DFT results

PET-OMAD-S (machine-learned potential) run on Ga₄Sb₃Bi [P4̄3m] finished: volume = 29 Å3/atom
r2SCAN run on In₅PAs₄ [Cm], (001) in-plane biaxial strain of -4.5%, no out-of-plane cell relaxation finished: mean NN distance = 2.530 Å, smallest first-neighbour distance of arsenic = 2.555 Å, distance from arsenic to the furthest atom in its first coordination sphere = 2.578 Å
PET-OMat-S (machine-learned potential) run on TiMoN₂ [P3m1], (0001) biaxial strain, ε = -2% finished: total energy per atom referenced to zero strain = 15.34 meV atom⁻¹, mean in-plane normal stress in the tension-positive convention = -12.96 GPa
r2SCAN run on CoPt₂RuSi₄ [Pm], at 6 GPa finished: volume = 13 Å3/atom
r2SCAN run on Ba₂OsAlO₆ [Fm3̄m] (remark: not the ground state) finished: G_Hill = 101.0 GPa, aggregate Young's modulus Y (VRH) = 255.4 GPa, c11 = 271.3 GPa, c12 = 135.0 GPa, c44 = 131.5 GPa, largest atomic spin magnetic moment = 1.348 μ_B
PBE+D3 run on 8H-SiC [P6₃mc] finished: directional harmonic mean hole mass ⟨1/mh*⟩⁻¹ = 0.639 m0 [experiment: SiC (6H, P63mc): hole mass 1 m_e (single overall value)]
MACE-MPA-0 (machine-learned potential) run on Co₂NiAl [P6̄m2] finished: formation energy from the elements = -0.1 eV atom⁻¹
PBE run on WMoSe4, sheet, +1.5% uniaxial strain in its plane, at right angles to a shortest lattice vector, other dimensions held finished: CBM depth below vacuum = 3.7 eV
r2SCAN run on Ag₆InSn [P4/mmm], (001) biaxial strain, ε = -1.5% finished: unit cell dimension a = 5.833 Å, lattice parameter c = 4.353 Å, ρ_calc = 9.875 g/cc, mean NN distance = 2.907 Å, smallest first-neighbour distance of silver = 2.898 Å, distance from silver to the furthest atom in its first coordination sphere = 3.007 Å
PBE run on β-GeTe finished: calculated minimum vertical band gap = 0.376 eV
PBE+D3(BJ) run on Ga₂B₃N₄As [R3m], (0001) biaxial strain, ε = +1.2% finished: volume = 10 Å3/atom
SevenNet-l3i5 (machine-learned potential) run on AuSn2Sb2 [C222] finished: formation energy from the elements = 0.0 eV atom⁻¹
rSCAN run on TaW₄Nb₃ [Cmmm], applied [001]–[010] shear of +4.5% finished: mean density of states in a window of roughly ±0.2 eV centred on EF = 0.676 states/eV per atom
PBE run on SiGeC₁₄ [Imm2], (100) in-plane biaxial strain of +1.5%, no out-of-plane cell relaxation (remark: doubtful) finished: total energy per atom referenced to zero strain = 7.987 meV atom⁻¹
r2SCAN run on TaNbN₂ [P3m1] finished: mean density of states in a window of roughly ±0.4 eV centred on EF = 0.420 states/eV per atom
r2SCAN run on SiGe [R3m] finished: volume = 21 Å3/atom
MACE-MPA-0 (machine-learned potential) run on LiPTeO₆ [Imma] (remark: without LO-TO splitting) finished: highest-frequency Γ mode without LO–TO splitting = 914 cm^-1
GLLB-SC run on ScBiSb₂S₆, two-dimensional (2D) nanosheet finished: effective mass of electrons = 0.30 m0
SevenNet-0 (machine-learned potential) run on Ga₂Ni₂Sn [P4/mbm] finished: G_Hill = 20.71 GPa, aggregate Young's modulus Y (VRH) = 58.76 GPa, c11 = 143.0 GPa, c12 = 102.7 GPa, c13 = 107.8 GPa, c33 = 163.8 GPa
PBE run on CoNiTe₂ [P3̄m1], at 5 GPa finished: wavenumber of the lowest-lying optical phonon at the Brillouin zone centre (negative if imaginary) = 105.2 cm^-1
PET-OMat-S (machine-learned potential) run on TaNbC₂ [P6̄] finished: c44 = 132.0 GPa
AM05 run on MgZr₂N₃Cl [P4/mmm] finished: volume = 14 Å3/atom
PBE run on ScInS₃, two-dimensional (2D) nanosheet, same cell size and shape as ScInSe₃ (remark: doubtful) finished: CBM depth below vacuum = 4.6 eV
PBE run on Ga₂Al₂N₃As [P3m1], +2% axial strain along [112̄0] at fixed cross-section finished: mean density of states in a window of roughly ±0.2 eV centred on EF = 0.133 states/eV per atom, total energy per atom referenced to zero strain = 3.726 meV atom⁻¹, uniaxial normal stress (compression negative) = 4.259 GPa